Computed values

r2SCAN+rVV10 gives the perovskite polymorph of BaSnO₃ ((001) film at 0% biaxial strain, space group Pm-3m) (remark: not checked against measurements) a calculated band gap E_g of 1.62 eV.